## Al2In2PAsSb2 in Cm, -0.5% uniaxial strain along [100]
r²SCAN results
calculated band gap: 0.2 eV

## full-Heusler VRu2Si
LDA results
remark: not the ground state
density of states within about 0.2 eV of the Fermi level: 1.130 states/eV per atom
mean Fermi velocity: 1.912 10⁵ m/s
spin polarisation near the Fermi level: 26.52 %
largest spin moment on one atom: 0.335 μB

## wolframite InTaO4 in P2/c, -0.5% biaxial strain in the (001) plane
GGA-PBEsol results
lowest optical phonon at the zone centre (negative if imaginary): 105.6 cm⁻¹

## cubic TaRhNi4 in #216, under biaxial strain of -0.75% in the (001) plane
r²SCAN results
remark: without LO-TO splitting
highest zone-center phonon: 441 cm⁻¹

## trigonal InGa5Sb6 in #156
PET-OMat-S (machine-learned potential) results
volume: 31 Å³ per atom

## scheelite HfGeO4, uniaxial strain ∥ [100]: -1.2%
r²SCAN+D3(BJ)+SOC results
calculated smallest direct gap: 5.200 eV

## orthorhombic Hf3Nb3Pd2 in #71
GGA-PBEsol results
volume: 18 Å³ per atom

## hexagonal ZrW2C in #194
r²SCAN results
lattice constant a: 3.062 Å
lattice constant c: 14.76 Å
density: 13.05 g/cm³
mean distance to the nearest neighbour: 2.361 Å

## TiRu2RhAl2 in Cmmm, -1.2% uniaxial strain along [010]
MACE-MPA-0 (machine-learned potential) results
remark: without LO-TO splitting
highest zone-center phonon: 326 cm⁻¹

## orthorhombic LaGa2Al2 in #69
HSE12s results
volume: 20 Å³ per atom

## orthorhombic Ca2Y2AgAuTe6 in #38
r²SCAN results
formation energy: -1.3 eV per atom

## Hf2ZrCN2 in P3m1, +3% uniaxial strain along [11-20]
GGA-PBEsol results
lowest optical phonon at the zone centre (negative if imaginary): 94.18 cm⁻¹

## tetragonal BaScSn in #129
mBEEF results
formation energy: -0.6 eV per atom

## MnPt in Pmma
HSEsol results
remark: not the ground state; doubtful
density of states within about 0.2 eV of the Fermi level: 0.286 states/eV per atom
spin polarisation near the Fermi level: -18.65 %
largest spin moment on one atom: 4.333 μB
measured: MnPt (P4/mmm): ordered moment 4.3 μB (for Mn, atomically ordered)

## tetragonal NaMgAsO4 in #82
PET-OMat-S+D3(BJ) (machine-learned potential) results
elastic constant C44: 20.60 GPa
Poisson's ratio (Hill average): 0.334
longitudinal speed of sound in a polycrystal: 4.947 km/s
transverse speed of sound in a polycrystal: 2.471 km/s
elastic Debye temperature: 332.8 K

## AgAlTeSe in I212121
r²SCAN results
volume: 28 Å³ per atom

## tetragonal NbAs in #109, under biaxial strain of +2% in the (110) plane
CHGNet 0.3.0 (machine-learned potential) results
lowest optical phonon at the zone centre (negative if imaginary): 79.17 cm⁻¹

## tetragonal OsPt4 in #87
r²SCAN results
lowest optical phonon at the zone centre (negative if imaginary): 115.5 cm⁻¹

## hexagonal TiAuZn in #194
GGA-PBEsol results
elastic Debye temperature: 279.6 K

## D022 MoNi3 in #139
GGA-PBEsol results
bulk modulus: 260 GPa

## rhombohedral In2CO in #166
optB86b-vdW results
remark: doubtful: it includes the strain energy of another functional's geometry
formation energy: -0.1 eV per atom

## tetragonal ordered TaMo0.5W2.5 in #115
r²SCAN results
phonon-limited resistivity at 300 K: 5 μΩ cm

## orthorhombic BaRhSi3 in #42
GGA-PBEsol results
volume: 19 Å³ per atom

## hexagonal Ir5In in #189
optB86b-vdW results
remark: without LO-TO splitting
highest zone-center phonon: 198 cm⁻¹